DFT results

- C₅H₈O₅Zn (No. 14): DFT-HSE06 calculated bandgap 6.12 eV
- Ba₂Pd₆ZnAs (No. 12): DFT-r2SCAN per-atom electron population of the occupied As(4s) states 1.6, barycentre of the filled part of the As 4s band referenced to the Fermi energy -11.84 eV, per-atom electron population of the occupied As(4p) states 3.8, barycentre of the filled part of the As 4p band referenced to the Fermi energy -3.86 eV
- K₃Ag₂CeBr₉ (No. 164): DFT-HSE06 calculated E_g^dir 1.09 eV, calculated band gap with SOC 0.85 eV, calculated min. direct gap (incl. SOC) 0.94 eV
- La₂Rh₂Cu (No. 71): DFT-r2SCAN G 16.3 GPa, Young's modulus 46.2 GPa, ν 0.42, mass per unit volume 8.56 g/cc, bulk modulus 93.8 GPa, universal anisotropy factor A_U 3.7
- K4Pu3ZrO12 (Im-3m): DFT-r2SCAN E above hull 32 meV atom⁻¹, E_coh 5.44 eV atom⁻¹, mass per unit volume 6.50 g/cc, spin-orbit-corrected formation energy per atom -2.862 eV atom⁻¹
- Na₂AcIrH₈ (No. 164): DFT-HSE06 calculated bandgap 3.28 eV
- GaSnGe₂ (No. 122): DFT-r2SCAN average net Bader charge per Ga atom 0.31 e, average net Bader charge per Sn atom 0.33 e, average net Bader charge per Ge atom -0.32 e
- Y₂Pt₃Ga₉ (No. 15): DFT-r2SCAN E_form -0.71 eV atom⁻¹